First-principles data

When electrons in Ba2ZnBiP in P21/m is calculated with r2SCAN + spin-orbit coupling (remark: The undoped crystal's own electrons and holes change the coefficient by 10 μV/K or more up to 10¹⁹ per cm³ at 600 K and up to 10²⁰ at 900 K, and the second set's often at heavier doping and lower temperature too. Those values, of which some even have their sign reversed, hang on the gap, and on giving electrons and holes the same relaxation time. r2SCAN usually makes a gap too narrow. HSE06 gives these bands a gap of 0.64 eV), the thermopower at 300 K for a doping level of 1e+18 cm⁻³ is -579 μV/K, the thermopower at 300 K for a doping level of 1e+19 cm⁻³ is -382 μV/K, the thermopower at 300 K for a doping level of 1e+20 cm⁻³ is -195 μV/K and the thermopower at 300 K for a doping level of 1e+21 cm⁻³ is -54 μV/K.

We ran HSE06 + spin-orbit coupling on holes in Ca$_{2}$Bi$_{2}$O$_{2}$S$_{3}$ in C2/m and found that its thermopower at 300 K for a doping level of 1e+18 cm⁻³ is 486 μV/K, its thermopower at 300 K for a doping level of 1e+19 cm⁻³ is 291 μV/K, its thermopower at 300 K for a doping level of 1e+20 cm⁻³ is 118 μV/K and its thermopower at 300 K for a doping level of 1e+21 cm⁻³ is 41 μV/K.

We ran hybrid DFT (HSE06) on electrons in TlErSe$_{2}$ in R$\bar{3}$m and found that its thermopower at 300 K for a doping level of 1e+18 cm⁻³ is -596 μV/K, its thermopower at 300 K for a doping level of 1e+19 cm⁻³ is -398 μV/K, its thermopower at 300 K for a doping level of 1e+20 cm⁻³ is -204 μV/K and its thermopower at 300 K for a doping level of 1e+21 cm⁻³ is -65 μV/K.

When holes in CaH4P2O8 in P-1 is calculated with HSE06 + spin-orbit coupling (remark: The holes are so heavy that they may hop rather than move in bands, which the calculation assumes), the thermopower at 300 K for a doping level of 1e+18 cm⁻³ is 746 μV/K, the thermopower at 300 K for a doping level of 1e+19 cm⁻³ is 548 μV/K, the thermopower at 300 K for a doping level of 1e+20 cm⁻³ is 350 μV/K and the thermopower at 300 K for a doping level of 1e+21 cm⁻³ is 154 μV/K.